Computed values

Formula  Space group  System  Functional  Remark  Result  measured
CSe2  Pa-3  -  r²SCAN+rVV10  -  hole mass (harmonic mean over directions) 1.164 m_e  -
CdCsLuSe$_3$  Cmcm  -  SCAN  -  hole mass (harmonic mean over directions) 0.507 m_e  -
KCN  R3m  at 5 GPa  PBEsol  doubtful  hole mass (harmonic mean over directions) 3.015 m_e  -
LiRbTe$_2$Zn  I$\bar{4}$m2  cell parameters taken from KLiZnTe$_2$  r2SCAN  doubtful  hole mass (harmonic mean over directions) 0.828 m_e  -
15R-CSi  -  uniaxially strained by +1.6% along [1$\bar{1}$00], zero transverse strain  mBJ  -  hole mass (harmonic mean over directions) 0.591 m_e  CSi (6H, P63mc): hole mass 1 m_e (p-type, Hall measurements)
IrSeF  P3m1  -  SCAN+rVV10  -  hole mass (harmonic mean over directions) 0.708 m_e  -
Ca4Bi2O  I4/mmm  +1.2% shear strain between [001] and [100]  r2SCAN  -  hole mass (harmonic mean over directions) 0.229 m_e; energy relative to the unstrained cell 0.343 meV/atom; shear stress 0.340 GPa  -
Ag2ZnSiSe2Te2  C2  +2% uniaxial strain along [100]  PBEsol  doubtful: the gap is so narrow that the bands may be inverted  hole mass (harmonic mean over directions) 0.304 m_e  -